Simulation summary

compound & space group & system & functional & remark & result \\
\hline
A15 PtMo₃ & Pm3̄n & Ir_Pt defect, 25% Ir doping & PBEsol+DMFT & - & largest paramagnetic-state d-shell local moment at long times 0.135 μB; maximum short-time (τ = 0) d-shell moment 1.777 μB \\
Ni₂PtCo & I4̄m2 & (100) surface plane, thickness t = 7.2 Å & PBEsol+DMFT & - & largest paramagnetic-state d-shell local moment at long times 1.776 μB; maximum short-time (τ = 0) d-shell moment 1.949 μB; quasiparticle mass enhancement 1/Z 3.799 \\
Ni₄CrZr & F4̄3m & Ta_Zr defect, 1 of 4 replaced & PBEsol+DMFT & not the ground state & largest paramagnetic-state d-shell local moment at long times 4.007 μB; maximum short-time (τ = 0) d-shell moment 4.145 μB \\
W₃V₂N₅ & Cm & - & PBEsol+DMFT & - & largest paramagnetic-state d-shell local moment at long times 0.220 μB; maximum short-time (τ = 0) d-shell moment 1.722 μB \\
CoSe₂ & C2/m & (100) surface plane, thickness t = 8.8 Å & PBEsol+DMFT & - & largest paramagnetic-state d-shell local moment at long times 0.437 μB; maximum short-time (τ = 0) d-shell moment 1.440 μB; quasiparticle mass enhancement 1/Z 1.735 \\
Mn₆YGe₆ & P6/mmm & As_Ge defect (site 2 of 3), 16.7% As doping & PBEsol+DMFT & - & largest paramagnetic-state d-shell local moment at long times 2.016 μB; maximum short-time (τ = 0) d-shell moment 2.690 μB \\
hexagonal FeGe & P6/mmm & - & PBEsol+DMFT & - & largest paramagnetic-state d-shell local moment at long times 1.019 μB; maximum short-time (τ = 0) d-shell moment 1.919 μB \\
Mo₄W₃Ta₂ & P3̄m1 & - & PBEsol+DMFT & - & largest paramagnetic-state d-shell local moment at long times 0.042 μB; maximum short-time (τ = 0) d-shell moment 1.715 μB \\
CoIr₅Mg₂B₂ & P4/mbm & V_Co× defect, periodic cell with 40 atoms & PBEsol+DMFT & - & largest paramagnetic-state d-shell local moment at long times 1.845 μB; maximum short-time (τ = 0) d-shell moment 2.088 μB \\
Sn₈Nb₄S₁₂Se₁₁Cl & P3m1 & - & PBEsol+DMFT & - & largest paramagnetic-state d-shell local moment at long times 0.368 μB; maximum short-time (τ = 0) d-shell moment 1.703 μB \\
Co₄Ir₂Fe & Amm2 & - & PBEsol+DMFT & - & largest paramagnetic-state d-shell local moment at long times 2.203 μB; maximum short-time (τ = 0) d-shell moment 2.606 μB \\
RuY₃Ba & P6₃/mmc & V_Ru× defect, periodic cell with 30 atoms & PBEsol+DMFT & - & largest paramagnetic-state d-shell local moment at long times 0.042 μB; maximum short-time (τ = 0) d-shell moment 1.444 μB \\